Calculated properties

| Formula | Space group | Case | experiment | Method | Remark | Result |
|---|---|---|---|---|---|---|
| TaZr2W3C3 | P3m1 | - | - | HSEsol | - | DOS within ~0.2 eV of E_F 0.349 states/eV per atom |
| Ru3Cu | Pmmm | - | - | GGA-PBEsol | - | theoretical bandgap 0.0 eV |
| MnFeSe2 | P-4m2 | - | - | DFT-LDA | - | DOS within ~0.2 eV of E_F 0.860 states/eV per atom; average Fermi velocity 2.487 10⁵ m/s; spin polarization around the Fermi energy 5.94 %; largest single-site spin moment (m_max) 1.804 Bohr magnetons |
| BaRhIrAl2 | I-4m2 | with the lattice vectors of BaRhIrSn2 | - | GGA-PBEsol | - | phonon-limited basal-plane resistivity at 300 K 39.24 μΩ·cm; phonon-limited resistivity along the c axis at 300 K 86.46 μΩ·cm; electron-phonon coupling parameter 0.366; mean free path l_e of conduction electrons at 300 K 8.142 nm |
| hexagonal GaN | - | uniaxially strained by +1.2% along [1-100] | unstrained GaN (2H, P63mc): band gap 3.4 eV | GLLB-SC | - | theoretical bandgap 3.1 eV |
| LiHSe | Cc | +1.6% axial strain along [001] at fixed cross-section | - | HSE | - | avg. NN distance r_NN 1.854 Å; distance from hydrogen to the closest atom in its first coordination shell 1.468 Å; distance from H to its farthest first-shell neighbor 1.468 Å |
| MgCdAs4 | F222 | - | - | GGA-PBEsol | - | shear modulus (VRH average) 17.55 GPa; E_VRH 46.35 GPa; Γ-point frequency of the computational cell's topmost phonon branch 295.8 cm⁻¹; formation energy referenced to the I4122 phases of CdAs2 and MgAs2 0.967 meV/atom; Poisson's ratio (Hill) 0.321; polycrystalline longitudinal sound velocity 3.649 km/s |
| AgPd | P4/nmm | 2 + 2 superlattice | - | HSE12s | - | DOS within ~0.4 eV of E_F 0.388 states/eV per atom |
| In4Pd4BiSb3 | P-43m | - | - | MACE-MPA-0 (machine-learned potential) | - | formation energy per atom -0.4 eV atom⁻¹ |
| Rb3KS2 | P-4m2 | - | - | PBEsol+D3 | - | average electron effective mass 0.33 m_0 |
| TiSn2O6 | P-31m | with the lattice vectors of ZrSn2O6 | - | r²SCAN | doubtful: two programs disagree under PBEsol | lowest zone-center optical phonon frequency (negative if imaginary) -69.02 cm⁻¹ |
| K2Cd2SSe2 | C2/m | - | - | r²SCAN | - | average of the 2 shortest interatomic distances from the K site 3.121 Å |